Simulation summary

According to PBE, Fe2IrPd [P4/mmm] (-0.8% biaxial strain in the (001) plane) has a cell parameter a of 2.730 Å, a unit-cell parameter c of 7.232 Å, a crystal density of 12.64 g/cm3, a mean nearest-neighbour distance of 2.622 Å, a minimum first-shell coordination distance d_min of Pd of 2.691 Å and a maximum first-shell bond length around palladium of 2.730 Å.